Simulation summary

compound; space group; case; method; remark; result; observed
bare TiN(100); -; "reaction [C2H3O2]* + Ru(tmm)(CO)3 → [C2H3O2]Ru(tmm)(CO)2* + CO (Ru(tmm)(CO)3 = tricarbonyl(trimethylenemethane)ruthenium) at a full inhibitor layer of acetic acid (bound by AcOH → C2H3O2* + ½ H2; 5.6 per nm²), less one molecule per cell,, 1.78 nm² cell, gas at 10 Pa"; transition-state theory on optB88-vdW//r2SCAN+rVV10; "not checked against measurements; an upper limit; from a constrained structure, not a true saddle; other bonds change too; the true top may be higher; with estimated vibrations"; "Arrhenius activation energy referenced to the adsorbed state at 250 °C 2.09 eV; base-10 logarithm of the unimolecular rate constant from the adsorbed state in s⁻¹ at 250 °C -7.0; log10 of the reaction probability per impingement at T = 250 °C -13.6"; -
amorphous-phase InGaZnO4; -; "13 non-hydroxyl O atoms (those within 4 Å of the defect) at interstitial H (charge +1; as a hydroxyl; nearest metals Ga at 2.4 Å, Ga at 2.5 Å, Zn at 2.7 Å, Ga at 3.0 Å and Ga at 3.1 Å)"; DFT (r2SCAN); "not checked against measurements; a learned potential made the glass; without the cell's charged background, about 0.2 eV higher per unit of positive charge"; average O 1s XPS binding-energy shift (initial-state approximation, referenced to the same atoms without the defect) 0.05 eV; -
amorphous SiO2 with 4.1 OH per nm²; -; "MoO2Br2 adsorbed on a full inhibitor layer of bis(dimethylamino)dimethylsilane (bound by SiMe2(NMe2)2 + H* → SiC4H12N* + C2H7N; 2.1 per nm²), 1.45 nm² cell, gas at 10 Pa"; transition-state theory on HSE06-D3(BJ)//r2SCAN+rVV10; "not checked against measurements; one patch of a glass that a learned potential made; the slab has a lower form; with estimated vibrations"; base-10 logarithm of the equilibrium fractional coverage of the intact adsorbate at 400 °C, without reactions -8.1; -
surface reaction HI(ads) → H(ads) + I(ads) on Al-terminated Al3Ti(110); -; -; harmonic transition-state theory on rev-vdW-DF2; "this method missed its lab check on barriers; the saddle has no imaginary mode on a rigid slab"; "decadic logarithm of the forward rate coefficient in s⁻¹ at 200 °C 12.6; decadic logarithm of the forward rate coefficient in s⁻¹ at 300 °C 12.4; decadic logarithm of the forward rate coefficient in s⁻¹ at 400 °C 12.4; log10 of the reverse rate constant in s⁻¹ at 300 °C, per site at unit coverages 0.9; log10 of the reaction probability per gas-surface collision at 300 °C -0.1"; -
NSi2H6⁻ + HfCl3 fragmentation channel of gas-phase HfCl3(NSi2H6)⁻; -; -; ωB97M-V//ωB97X-D3(BJ); not checked against measurements; energy of dissociation at 0 K 3.05 eV; -
reaction MoCp(CO)2(NO)* → MoCp(CO)2* + NO* on Mo(111); -; -; optB88-vdW//rev-vdW-DF2; "the same calculation in rev-vdW-DF2 missed its lab check; it probably has a faster way to split"; "activation energy from the adsorbed reactant 0.06 eV; transition-state energy relative to the gas-phase reactant -5.26 eV"; -
Ru (0001), bare; -; "reaction HfCp(NMe2)3 → Hf(C5H5)(NMe2)2* + NMe2* (HfCp(NMe2)3 = (cyclopentadienyl)tris(dimethylamido)hafnium) at a full inhibitor layer of aniline (bound by aniline → C6H6N* + ½ H2; 1.9 per nm²), 1.57 nm² cell"; rev-vdW-DF2//r2SCAN+rVV10; not checked against measurements; ΔE_rxn (separated reactants → adsorbed products) -0.39 eV; -
loss of Br⁻ from CF2ClBr on gas-phase electron attachment to leave neutral CF2Cl; -; -; PBE0-D3(BJ)//ωB97X-D3(BJ); not checked against measurements; 0 K thermochemical limit for the reaction -0.58 eV; -
isolated neutral As–Ir atom pair; -; lowest electronic state found, relative to the separate atoms; scalar-relativistic LDA; "not checked against measurements; lacks spin-orbit coupling, which matters here"; "energy relative to the separated atoms at R = 1.6 Å 3.461 eV; energy relative to the separated atoms at R = 1.8 Å -3.767 eV; energy relative to the separated atoms at R = 2 Å -5.784 eV"; -
the gas-phase dissociation CoH2 → CoH + H; -; -; r2SCAN-D4//ωB97X-D3(BJ); not checked against measurements; D_0 2.26 eV; -
polar orthorhombic (Pca21) ZrO2 with Ca on 3.12% of the cation sites and compensating vacancies on 1.56% of the O sites; -; (111) film at +1% biaxial strain, one quasi-random Zr31CaO63 cell; DFT (LDA); not checked against measurements; "εr^S (static, mean) 25.8; static dielectric constant normal to the film at fixed strain 25.9; mean electronic dielectric constant 5.42; εaa(0) at fixed strain, a being the long axis 21.8; ε22^S (static) 27.4; static dielectric constant along the polar c axis at fixed strain 28.1"; -
β-Ga2O3; C2/m; N on O's site next to interstitial Ga, charge +2, at a 3-fold site of O and a 4-fold site of Ga, C1 but nearly Cs symmetry; HSE06 at r2SCAN's lattice; -; average distance between the defect N atom and 2 neighboring Ga atoms 1.829 Å; -
La on Ti's site in a stack of monoclinic HfO2(001) between Ti3AlC(001) electrodes; -; in the electrode's outer plane at interface 1, at a site bonded to 4 Al + 1 C + 1 O, 7.5×10¹³ per cm²; DFT-PBEsol; "one site in one model; not checked against measurements"; defect formation energy with EF fixed at the electrode's Fermi level and bulk dhcp La and hcp Ti as reservoirs 0.52 eV; -
β-Si3N4(0001) surface terminated with 6.0 NH2 and 6.0 NH per nm²; -; "band of the Si-N stretch of NH2 bonded to Si (mixed with the motion of the slab's own bonds; one mode per cell) at the reacting site before the step N-H* + SiMe3Cl → N-SiMe3* + HCl, 1.5 nm² cell"; r2SCAN+rVV10; not checked against measurements; out-of-plane IR intensity per cell 22 km/mol; -
second transition state in the aqueous cleavage of the Si-C bond of Si(OH)3-C≡CH (a cluster model of a low-k film, as made or after a plasma) by acid hydrolysis with H3O⁺; -; "3 further explicit waters, etchant at 1 mol/L, associative path; at this point: Si-C breaks and 3 H transfers"; ωB97M-V/SMD//B3LYP-D4; -; "Si-C Wiberg bond order (bond to the leaving group) 0.37; intrinsic atomic orbital partial charge on the central silicon atom 1.85 e; IAO partial charge of the leaving carbon atom -0.50 e"; -
a-In-Zn-O (cation ratio In:Zn = 1:1); -; defect-free, quenched sample 3; HSE06 ΔSCF on r2SCAN geometries; "such values missed their lab check; a learned potential made the glass"; "offset of the average oxygen 1s minus indium 3d binding-energy difference from the crystalline In2O3 value -0.03 eV; offset of the average oxygen 1s minus zinc 2p binding-energy difference from the crystalline ZnO value -0.46 eV"; -
unsupported 8-cation-layer HfO2 (112) slab cleaved from the tetragonal P42/nmc phase; -; indexed on a 3.6 × 3.6 × 5.2 Å cell, with 3 HF taken up on each face per 36 Å² cell; one-shot HSE06 on r2SCAN+rVV10 orbitals and geometries; not checked against measurements; energy of the parent bulk crystal relative to the bulk monoclinic (P21/c) phase 155.5 meV per cation; -
vitreous TiO2; -; one H2O molecule, at one cell's bottleneck, centred 2.04 Å from the nearest atom of the undisturbed glass, closest contact H to O 1.59 Å, at the transition state; r2SCAN+rVV10; "a learned potential made the glass; for the intact gas, which may also react with the glass; the gas only turns or shifts at the saddle; a lower path may be missing"; "highest harmonic vibrational wavenumber of the guest in the rigid glass 3310 cm^-1; 2nd highest harmonic frequency of the guest (host atoms fixed) 3210 cm^-1; 3rd highest harmonic frequency of the guest (host atoms fixed) 1560 cm^-1; 4th highest guest harmonic frequency in the frozen-host approximation 1070 cm^-1; 5th highest guest harmonic frequency in the frozen-host approximation 920 cm^-1; 6th highest guest harmonic frequency in the frozen-host approximation 450 cm^-1"; -
freestanding ZrO2 membrane with (001) faces and 6 cation layers, derived from the polar oIII polymorph (Pca2_1); -; polar axis c, at +1.5% biaxial strain, with 1 × (OH⁻ added on the positive face and H⁺ added on the negative face) per 27 Å² cell; LDA on r2SCAN+rVV10 geometries; "not checked against measurements; sensitive to the arrangement of H"; vacuum level offset ΔE_vac (positive polar face minus negative polar face) 0.23 eV; -
TiO2 (α-PbO2 prototype, 8 f.u.) with 4 Ga-for-Ti and 4 Ta-for-Ti substitutions; -; lowest arrangement found, stress-free; HSE06 on r2SCAN+rVV10 geometries; "the same calculation in r2SCAN+rVV10 missed its lab check; these methods wrongly put other TiO2 phases below rutile; the α-PbO2-type cell's phonons weren't tested"; ΔE vs. rutile -89.4 meV per formula unit; -
the gas-phase dissociation ZrF4(py) → ZrF4 + pyridine; -; py: pyridine; PBE0-D3(BJ)//ωB97X-D3(BJ); not checked against measurements; D_0 1.01 eV; -
dissociative attachment of a free electron to SeOCl2 (gas phase, products SeCl2⁻ and O); -; -; B2GP-PLYP-D3(BJ)//ωB97X-D3(BJ); not checked against measurements; 0 K thermochemical limit for the reaction 1.20 eV; -
amorphous In-Ga-Zn-O (In:Ga:Zn = 2:1:1); -; Zn atom (bonded to 4 O at 1.89 to 2.07 Å) (the higher in coupling of 2 such), defect-free, quenched sample 7; DFT (r2SCAN); "such values missed their lab check; a learned potential made the glass"; "⁶⁷Zn quadrupolar coupling constant C_Q 27.2 MHz; electric field gradient asymmetry parameter 0.66"; -
amorphous In-Ga-Zn-O (In:Ga:Zn = 1:1:2); -; "Ga atom (bonded to 4 O; 3.81 Å from the defect) at interstitial H (charge +1; as a hydroxyl; nearest metals Zn at 2.5 Å, Zn at 2.6 Å, In at 2.7 Å, In at 2.8 Å and Ga at 2.9 Å)"; LAK on r2SCAN geometries; "such values missed their lab check; a learned potential made the glass; includes a lasting rearrangement of the glass"; ⁷¹Ga QCC (C_Q) 12.9 MHz; -
zinc-blende SiGe; F-43m; interstitial Mn, an ordered alloy, in its lowest form at each charge; hybrid DFT (HSE06); "the spin is unsure; not checked against measurements"; "relaxation volume ΔV_rel of the 0 charge state 5.9 Å^3; strain derivative of the formation energy in charge state 0 under tensile biaxial strain in the (001) plane -40 meV/%; strain derivative of the defect formation energy for uniaxial stress along [110] (tensile strain positive), charge state 0, minimum over defect orientations -28 meV/%; strain derivative of the defect formation energy for uniaxial stress along [110] (tensile strain positive), charge state 0, maximum over defect orientations -11 meV/%"; -
antipolar orthorhombic (Pbca) HfO2 with Zr on 25% of the cation sites, with the dopants filling adjacent cation planes in turn, normal to the polar phase's b axis; -; stress-free, Hf24Zr8O64 cell; DFT-PBEsol; -; "pseudocubic short-axis length 4.999 Å; intermediate-length cell edge in the pseudocubic setting 5.052 Å; largest of the three pseudocubic cell lengths 5.225 Å"; -
the product complex of the gas-phase protolysis IrCp(CO)2 + HCl → IrCl(CO)2 + CpH; -; singlet; PBE0-D3(BJ)//ωB97X-D3(BJ); not checked against measurements; ΔH_298 with respect to the isolated reactants -24.9 kJ mol⁻¹; -
gas-phase reaction Mo(CH2CHCH2)4 → Mo(CH2CHCH2)2(CH2CHCH) + CH3CHCH2; -; -; PBE0-D3(BJ); not checked against measurements; "heat of reaction, ΔH, at 298 K 153.7 kJ mol⁻¹; reaction entropy at 298 K and 1 bar 240 J/(mol K)"; -
Si; -; interstitial Ta atom (Ta_i), net spin 1 μB at charge 0 and 0 μB at charge -1; DD-r2SCAN; -; "transition level ε(0/-) measured from the VBM 0.94 eV; transition level ε(0/-) measured down from the CBM 0.21 eV"; Si (Fd-3m): defect level below the conduction band = 0.22 eV (for Ta, acceptor, probably interstitial), defect level below the conduction band = 0.22 eV (for Ta, acceptor, interstitial)
gas-phase reaction NiCp(NO) → NiCp + NO; -; -; optB88-vdW//PBE0-D3(BJ); not checked against measurements; heat of reaction, ΔH, at 298 K 392.8 kJ mol⁻¹; -
ordered Hf0.5Zr0.5O2; Pc, No. 7; substitutional N impurity at the O site (N_O), an ordered alloy, in its lowest form at each charge; DD-r2SCAN; "the supercell may bias an open shell's anisotropy; not checked against measurements"; "lowest of the three principal elastic dipole components, charge +2, Fermi level pinned to the VBM (positive = lattice dilation) 4.2 eV; intermediate principal value of the elastic dipole tensor (positive = expansive) for charge state +2, Fermi level at the VBM 7.4 eV; P_max(q = +2, EF = E_VBM), largest eigenvalue of the elastic dipole tensor (positive = expansion) 14.4 eV"; -
amorphous In-Ga-Zn-O (In:Ga:Zn = 5:1:6); -; In atom (bonded to 6 O at 2.10 to 2.30 Å), defect-free, quenched sample 3; r2SCAN with semicore states; "such values missed their lab check, which had only other elements; a learned potential made the glass"; QCC C_Q for In-115 -100 MHz; -